Computed values

At the r2SCAN meta-GGA level, ordered Zr0.25Ti0.75O2 [P2/m] (-2% equibiaxial strain in (010)) shows a lattice constant a of 4.560 Å, a lattice parameter b of 3.086 Å, a lattice parameter c of 9.142 Å, a ρ of 4.683 g/cm3, a mean NN distance of 1.940 Å and a shortest O–neighbor distance in the first coordination shell of 1.918 Å. At the CHGNet 0.3.0+D3(BJ) (machine-learned potential) level, MgSn5O6 [P4mm] (+1.5% equibiaxial strain in (001)) shows a mean atomic volume of 17 A^3/atom. At the r2SCAN meta-GGA level, ordered In0.5Al0.5Sb0.25As0.75 [Pm] shows a theoretical lowest direct band-gap energy E_dir of 0.976 eV. According to SCAN, TaTi3Si2Ge2 [Pmmm] (remark: doubtful: it includes the strain energy of another functional's geometry) has a heat of formation of -0.4 eV/atom. According to GW (G0W0 from PBE), GeBi3SbTe7 [P3m1] has a theoretical lowest direct band-gap energy E_dir of 0.519 eV. According to WC, Y2ScAlO6 [P-6m2] (external pressure of 6 GPa) has an average electron effective mass of 0.86 mₑ. At the DFT (PBEsol) level, ordered Si0.5Ge0.5 [Iba2] shows a DOS within ~0.2 eV of EF of 0.148 states/eV per atom. At the DFT (PBE) level, ordered Ba0.5Sr0.5Hf0.5Ti0.5O3 [Pmmm] (uniaxial strain ε = -0.75% along [001]) shows a lattice constant a of 4.115 Å, a lattice parameter b of 5.777 Å, a lattice parameter c of 5.724 Å, a ρ of 6.679 g/cm3, a mean NN distance of 2.178 Å and a shortest Ti–neighbor distance in the first coordination shell of 1.976 Å.